α-cristobalite SiO₂(101) surface with 4.9 single silanol groups per nm², Cl atom (in CH3Cl3Ta; bonded to Ta; accepting an H bond from O; one of 3 alike) of the adsorbed product of the step O-TaCl4* + AlMe3 → O-TaMeCl3* + AlMe2Cl (earlier: TaCl5 binds at O-H and loses Cl as HCl), coverage 0.61 per nm² | HSE06 ΔSCF on r²SCAN+rVV10 geometries (remark: not checked against measurements; the product may have lower forms) | core-level Cl 2p3/2 binding-energy shift (relative to Cl bonded to Ta in gaseous TaCl5, the mean over its unlike such atoms) -1.00 eV